Sr8IrRu3 (space group Pm-3m) by OFR2 => formation energy 0.41 eV per atom
In2Al2NSb3 (space group P3m1) by LAK (remark: doubtful: it includes the strain energy of another functional's geometry) => formation energy 0.01 eV per atom
CoNi5 (space group P4/mmm) by mBEEF (remark: doubtful: it includes the strain energy of another functional's geometry) => formation energy -0.01 eV per atom
Ru2RhNiAl4 (space group Pmm2) by vdW-DF2 => formation energy -0.80 eV per atom
Ag2AsGaO4 (space group P-3m1) by DFT-r2SCAN => formation energy -0.92 eV per atom
In4Al3P2Sb5 (space group R3m) by r²SCAN+rVV10 => formation energy -0.22 eV per atom
calcium titanate-type magnesium aluminate by WC (remark: doubtful: it includes the strain energy of another functional's geometry) => formation energy -3.03 eV per atom [lab value: MgAl2O4 (spinel, Fd-3m): formation enthalpy -2299.3 kJ/mol (298 K)]
Sc2Sn (space group P63/mmc) by DFT (LDA) => formation energy -0.64 eV per atom